formula & symmetry & case & method & remark & result \\
\hline
trigonal Sn$_{2}$SSe$_{3}$ & P$\bar{3}$m1 & +1% (0001) biaxial strain & r2SCAN+D3(BJ) & - & lattice strain perpendicular to the (0001) planes -0.856 % \\
trigonal Ni$_{2}$CuAl & P3m1 & - & PET-OMat-S (machine-learned potential) & - & V/N 11.6 Å³ per atom \\
trigonal Pd$_{2}$Ni$_{7}$Sn$_{3}$ & P3m1 & - & PET-OMat-S (machine-learned potential) & without LO-TO splitting & maximum zone-center phonon frequency (no LO-TO splitting) 236 cm^-1 \\
rhombohedral Mn$_{2}$Ir$_{4}$HgGe & R$\bar{3}$m & with the lattice vectors of Mn$_{2}$Co$_{4}$HgGe & LDA & - & DOS within ~0.2 eV of E$_{F}$ 0.827 states/eV per atom; spin polarization near the Fermi level 13.40 %; max. atomic spin moment m$_{s}$ 2.763 μB \\